Simulation summary

RuIr (space group P4/mmm, no. 123), +2.25% biaxial strain in the (001) plane by MACE-MPA-0 (machine-learned potential) -> mean atomic volume 15 Å3/atom
VMoN$_{2}$ (space group R$\bar{3}$m, no. 166) by PBE (remark: doubtful) -> softest optical mode frequency at q = 0 (negative if unstable) 104.2 1/cm